Computed values

1. hydroxylated wurtzite ZnO(0001), with 5.6 bridging OH per nm², Zn atom (in CH3Zn; bonded to C, and to 2 O of the surface) of the adsorbed product of the step O-H* + ZnMe2 → O-ZnMe* + CH4, coverage 0.92 per nm²: PBEsol ΔSCF on r2SCAN+rVV10 geometries (remark: not checked against measurements; the slab has an unscreened polarization field; the product may have lower forms) core-level Zn 2p3/2 binding-energy shift (relative to Zn bonded to 2 C in gaseous ZnMe2) -3.82 eV